Compound, Symmetry, System, Method, Remark, Result
a-InGaZnO4 at a low density of 5.24 g/cm³, -, "O atom (neighbours Ga at 1.83 Å (which has 3 O), Ga at 1.84 Å (4 O), Zn at 2.03 Å (4 O); 3.08 Å from the defect) at an O vacancy holding one H (charge 0; as H on metal; the missing O was bonded to 1 In, 1 Ga and 1 Zn; nearest metals In at 1.5 Å, Ga at 1.8 Å, Zn at 2.2 Å, Zn at 3.4 Å and Zn at 3.5 Å)", DFT-r2SCAN, a learned potential made the glass; this form is never the stable one in HSE06, s-projected atomic spin population (PAW sphere) 0.009 electrons; p-orbital spin population in the atom's PAW sphere 0.052 electrons
gaseous MgCpCl, -, name: chloro(cyclopentadienyl)magnesium, G0W0@ωB97X-D3(BJ)//ωB97X-D3(BJ), -, "ionisation energy of occupied level 1, counted from the highest, degenerate levels grouped 9.4 eV"
baddeleyite (ZrO2), -, "defect pair of an oxygen self-interstitial and germanium substituting for zirconium, charge +2, at a 3-fold site of O, C1 symmetry, atom: the defect's O with the shorter distance to its nearest O, with 1 O and 3 Zr as neighbours", DFT-r2SCAN, -, on-site IFC along the stiffest principal axis (rest of the lattice fixed) 25.3 eV/Å²; self-force constant along the middle principal axis with the rest of the lattice frozen 9.83 eV/Å²; minimum principal value of the onsite force-constant tensor Φii (all other atoms clamped) 6.75 eV/Å²
amorphous gallium-zinc oxide (5:1 Ga:Zn), -, "O atom (bonded to 3 Ga; 2.58 Å from the defect) at an O vacancy (charge +2; the missing O was bonded to 3 Ga; nearest metals Ga at 1.9 Å, Ga at 2.2 Å, Ga at 2.3 Å, Ga at 3.0 Å and Ga at 3.5 Å)", HSE06 on r²SCAN geometries, such values missed their lab check; a learned potential made the glass, ¹⁷O quadrupolar coupling constant C_Q 4.85 MHz
amorphous indium-zinc oxide (1:2 In:Zn), -, "O atom (bonded to 1 In and 3 Zn; 3.09 Å from the defect) at an O vacancy (charge 0; the missing O was bonded to 3 In and 2 Zn; nearest metals Zn at 1.6 Å, In at 1.9 Å, In at 2.4 Å, Zn at 2.4 Å and In at 2.7 Å)", HSE06 on r²SCAN geometries, such values missed their lab check; a learned potential made the glass; includes a lasting rearrangement of the glass, ¹⁷O quadrupolar coupling constant C_Q -1.90 MHz
"bismuth- and potassium-codoped perovskite SrHfO3, 1 Bi and 1 K for Sr per 8 formula units", -, "lowest arrangement found, stress-free, space group Pm", DFT-PBEsol, not checked against measurements, "lowest Γ-point optical phonon frequency (40-atom cell, no LO-TO splitting) 38 cm^-1; frequency of the hardest optical Γ mode in the 40-atom cell with no LO-TO correction 810 cm^-1"
platinum silicide Pt2Si, I4/mmm, -, DFT-r2SCAN, not checked against measurements, ballistic conductance per cross-sectional area of the bulk crystal for [100] transport at 300 K 0.497 ×10¹⁵ S/m²
"NbOI2-type monolayer of TaOClBr (Cl above, Br below)", -, "in a form with no polar shift, on the polar form's lattice", DFT-PBEsol, not checked against measurements; it has no polar well, total energy with respect to the polar structure 0.01 meV per 8-atom cell
Si, Fd-3m, "Te_Si at a 60-degree perfect dislocation, Burgers vector 1/2⟨110⟩, line along ⟨110⟩, glide plane (111), core structure: glide set, with a 5/7 ring and its core atoms paired along the line, one defect per 15.4 Å of line", HSE06 on r²SCAN geometries, not checked against measurements, "thermodynamically stable defect charge state at the core, midgap Fermi level 1 e; most stable charge state in the bulk with the Fermi level at mid-gap 2 e; (+2/+1) transition level above the bulk valence band maximum for the defect in bulk material 0.76 eV; (+1/0) transition level above the bulk valence band maximum for the defect in bulk material 1.02 eV"
α-cristobalite SiO2(101) slab with 4.9 single Si–OH groups per square nanometer of surface, -, "reaction Si-O-H* + AlMe3 → Si-O-AlMe2* + CH4 (next cycle's ligand exchange; following O-H* + SiCl4 → O-SiCl3* + HCl and then O-SiCl3* + H2O → O-SiCl2(OH)* + HCl and then O-SiCl2(OH)* + H2O → O-SiCl(OH)2* + HCl and then O-SiCl(OH)2* + H2O → O-Si(OH)3* + HCl; the grafted Si is bonded to one O of the surface), 1.63 nm² cell", r²SCAN+rVV10, not checked against measurements, "binding energy of the reactant to the surface (negative if bound) -1.24 eV; ΔE_rxn (separated reactants → separated products) -2.15 eV; reaction energy at the best site found, after byproduct desorption and relative to the separated reactants -2.69 eV; reaction energy ΔE from non-interacting reactants to adsorbed products, desorption not included -2.28 eV; desorption energy of the gas-phase product 0.14 eV"
"polar o-phase HfO2 (Pca2_1) doped with Ca on 3.12% of cation sites, with 1.56% of the O sites vacant for charge compensation and a further 1.56% vacant uncompensated", -, "stress-free, one quasi-random Hf31CaO62 cell, single domain, axis 1 the long one and 3 along the polarization as counted from fluorite", DFT-PBEsol, not checked against measurements, "piezoelectric strain coefficient d33 -2.3 pm/V; piezoelectric strain coefficient d31 -1.8 pm/V; piezoelectric strain coefficient d32 -2.0 pm/V; piezoelectric strain coefficient d15 -2.0 pm/V; piezoelectric strain coefficient d24 7.9 pm/V; film piezoelectric modulus d33,f under substrate clamping, along c -3.53 pm/V"
hexagonal BN, -, "defect pair of a nitrogen vacancy and beryllium substituting for boron, at the measured lattice, charge -1, spin 1/2, about C2v symmetry, nucleus: B with 3 N at 1.40 to 1.46 Å, 2.59 Å from the atom with the most spin, mean of 2 alike", r²SCAN on HSE06 geometries, -, ¹¹B quadrupolar coupling constant CQ 3.71 MHz; ∫(ρ↑ − ρ↓) dV over the atom's Voronoi cell 0.020 electrons